Relaxed structures from a DFT study of Ca on Ga's site next to S on N's site in GaN (P63mc)

They can include metastable forms, forms that only their symmetry keeps from distorting, and reference structures, such as a clean host or a free molecule. Many lattices were held, and may come from another functional. Learned potentials proposed many of the starting structures, and made any amorphous part.

A supercell with the defect (1 Ca, 77 Ga, 77 N and 1 S atoms), relaxed in r2SCAN:
156
Lattice="11.1438 -2.7574 5.1846 -1.592 -8.2721 10.3692 6.3679 -5.5148 -10.3692" pbc="T T T"
N 7.99 -6.491 -8.42
Ga 6.36 -7.347 -7.781
N 9.528 -7.364 -5.828
N 12.655 -7.359 -5.829
N 6.358 -7.339 -5.832
N 4.739 -4.617 -5.784
Ga 6.384 -9.18 -5.208
Ga 4.764 -6.458 -5.158
Ga 7.952 -6.454 -5.161
Ga 11.104 -6.435 -5.185
N 6.41 -9.162 -3.271
N 6.365 -3.681 -3.263
N 9.553 -9.19 -3.231
N 12.724 -9.196 -3.236
N 15.877 -9.246 -3.238
N 4.774 -6.446 -3.219
N 7.958 -6.428 -3.225
N 11.107 -6.429 -3.235
N 3.184 -3.686 -3.222
Ga 14.289 -10.157 -2.597
Ga 7.963 -10.11 -2.594
Ga 11.136 -10.116 -2.593
Ga 4.785 -9.986 -2.648
Ga 9.535 -7.356 -2.584
Ga 12.671 -7.359 -2.592
Ga 6.375 -7.342 -2.576
Ga 4.782 -4.601 -2.599
Ga 7.957 -4.587 -2.605
Ga 15.678 -7.488 -2.509
N 4.78 -9.763 -0.755
N 7.971 -4.576 -0.658
N 11.149 -4.604 -0.654
Ca 4.78 -11.95 -0.569
N 7.96 -10.116 -0.635
N 11.147 -10.107 -0.64
N 14.318 -10.109 -0.647
N 9.556 -7.353 -0.635
N 12.727 -7.351 -0.64
N 3.144 -7.282 -0.635
N 6.411 -7.292 -0.635
N 4.797 -4.606 -0.649
N 3.227 -1.902 -0.637
Ga 8.03 -11.974 -0.013
Ga 11.185 -11.943 0.005
Ga 14.328 -11.946 -0.018
Ga 9.552 -9.192 0.002
Ga 12.731 -9.186 0.003
Ga 3.176 -9.125 -0.014
Ga 6.385 -9.131 -0.011
Ga 4.784 -6.436 -0.011
Ga 7.984 -6.401 0
Ga 11.14 -6.434 0.006
Ga 14.304 -6.428 0.024
Ga 3.203 -3.711 -0.006
Ga 6.376 -3.679 -0.005
Ga 1.644 -0.961 -0.015
N 9.548 -14.708 1.946
N 14.305 -11.918 1.917
N 4.781 -6.436 1.949
N 7.98 -6.42 1.95
N 3.196 -3.707 1.946
N 6.374 -3.678 1.95
N 9.553 -3.711 1.912
S 4.772 -11.952 1.958
N 8.031 -11.95 1.955
N 11.176 -11.938 1.957
N 9.553 -9.191 1.955
N 12.728 -9.178 1.951
N 3.152 -9.133 1.95
N 6.403 -9.14 1.955
N 1.563 -6.413 1.957
N 11.144 -6.433 1.956
Ga 9.613 -12.873 2.596
Ga 12.754 -12.867 2.593
Ga 7.968 -10.11 2.597
Ga 11.146 -10.104 2.595
Ga 14.312 -10.094 2.604
Ga 9.557 -7.352 2.594
Ga 3.159 -7.301 2.587
Ga 6.395 -7.31 2.595
Ga 12.73 -7.348 2.601
Ga 1.584 -4.58 2.583
Ga 4.787 -4.604 2.591
Ga 7.963 -4.596 2.599
Ga 11.145 -4.593 2.589
Ga 3.211 -1.888 2.589
Ga 6.357 -1.842 2.592
Ga 6.603 -13.003 2.675
Ga 4.776 -9.841 2.677
N 14.025 -15.792 4.423
N 1.601 -10.117 4.538
N 11.136 -10.11 4.548
N 3.184 -7.35 4.535
N 6.358 -7.37 4.546
N 9.552 -7.359 4.547
N 7.917 -4.659 4.545
N 1.597 -4.587 4.527
N 4.767 -4.605 4.542
N 11.139 -4.579 4.547
N 6.402 -12.883 4.587
N 9.558 -12.866 4.551
N 12.745 -12.871 4.551
N 4.77 -10.079 4.588
N 7.957 -10.111 4.55
N 12.721 -7.333 4.55
Ga 4.771 -11.953 5.148
Ga 12.669 -14.731 5.168
Ga 7.983 -11.937 5.213
Ga 11.153 -11.948 5.188
Ga 3.163 -9.176 5.208
Ga 6.38 -9.191 5.214
Ga 9.552 -9.192 5.189
Ga 12.706 -9.162 5.189
Ga 7.948 -6.466 5.189
Ga 1.603 -6.42 5.163
Ga 4.776 -6.437 5.182
Ga 11.133 -6.418 5.184
Ga 3.185 -3.683 5.186
Ga 6.357 -3.683 5.173
Ga 9.495 -3.712 5.167
N 12.66 -14.708 7.134
N 11.144 -11.944 7.142
N 3.178 -9.189 7.149
N 9.551 -9.192 7.142
N 7.956 -6.467 7.14
N 1.637 -6.416 7.099
N 4.786 -6.436 7.13
N 11.133 -6.426 7.139
N 7.966 -11.936 7.153
N 6.371 -9.203 7.154
Ga 0.109 -7.413 7.719
Ga 9.551 -12.869 7.772
Ga 12.734 -12.867 7.773
Ga 1.598 -10.126 7.791
Ga 4.771 -10.122 7.767
Ga 7.969 -10.103 7.799
Ga 11.133 -10.108 7.79
Ga 6.362 -7.365 7.776
Ga 9.555 -7.361 7.788
Ga 3.203 -7.35 7.787
N 0.306 -7.526 9.612
N 4.783 -10.121 9.714
N 11.141 -10.107 9.749
N 3.269 -7.356 9.731
N 6.388 -7.352 9.715
N 9.563 -7.357 9.747
N 7.977 -10.098 9.753
Ga 7.969 -11.953 10.345
Ga 11.145 -11.964 10.346
Ga 6.358 -9.185 10.345
Ga 3.194 -9.197 10.357
Ga 9.56 -9.186 10.426
N 11.153 -11.993 12.283
N 6.329 -9.172 12.282
N 9.559 -9.187 12.422
Ga 7.86 -10.164 12.9
